DFT results

- monoclinic Ta<sub>2</sub>Nb in C2/m: DFT (PBEsol) a-axis lattice constant 4.644 Å, lattice constant b 4.627 Å, c lattice constant 5.440 Å, density 14.29 g/cm³, average nearest-neighbor distance 2.828 Å, average distance from Nb to its 8 nearest neighbors 2.832 Å
- MoNi5 in P-62m: DFT (r2SCAN) a-axis lattice constant 4.363 Å, c lattice constant 4.068 Å, density 9.644 g/cm³, average nearest-neighbor distance 2.489 Å
- orthorhombic Cu<sub>2</sub>Al in Cmcm: DFT (r2SCAN) a-axis lattice constant 7.943 Å, lattice constant b 4.382 Å, c lattice constant 4.245 Å, density 6.926 g/cm³, average nearest-neighbor distance 2.527 Å
- tetragonal FrCs<sub>4</sub>HBr<sub>4</sub> in I4/m: hybrid DFT (HSE06) a-axis lattice constant 11.44 Å, c lattice constant 7.260 Å, density 3.756 g/cm³, average nearest-neighbor distance 3.508 Å, shortest Cs–neighbor distance in the first coordination shell 3.411 Å, longest Cs–neighbour distance in the first coordination sphere 3.784 Å
- tetragonal Mg<sub>6</sub>NiPtPd<sub>4</sub> in I4/mmm, uniaxial [001] strain of -1.6%: DFT (r2SCAN) a-axis lattice constant 4.287 Å, c lattice constant 19.96 Å, density 7.470 g/cm³, average nearest-neighbor distance 2.703 Å, shortest Pt–neighbor distance in the first coordination shell 2.683 Å, longest Pt–neighbour distance in the first coordination sphere 3.031 Å
- trigonal SnC in P3m1: DFT (r2SCAN) a-axis lattice constant 3.567 Å, c lattice constant 29.15 Å, density 6.756 g/cm³, average nearest-neighbor distance 2.184 Å, shortest Sn–neighbor distance in the first coordination shell 2.183 Å, longest Sn–neighbour distance in the first coordination sphere 2.191 Å
- Cu2Hg2In2TeS5 in P1: DFT (r2SCAN) a-axis lattice constant 7.068 Å, lattice constant b 7.084 Å, c lattice constant 7.105 Å, density 5.982 g/cm³, average nearest-neighbor distance 2.394 Å
- cubic ScTiFe<sub>4</sub> in F-43m: DFT (r2SCAN) (remark: doubtful) a-axis lattice constant 6.948 Å, density 6.262 g/cm³, average nearest-neighbor distance 2.597 Å